DFT results

Q: What does revPBE give for ordered Cd0.75Hg0.25S0.25Te0.5Se0.25 (space group Cm) (remark: doubtful: it includes the strain energy of another functional's geometry)?
A: The energy of mixing from Cd3HgSTe3 and Cd3HgSSe3 in the R3m structure is 7.466 meV/atom.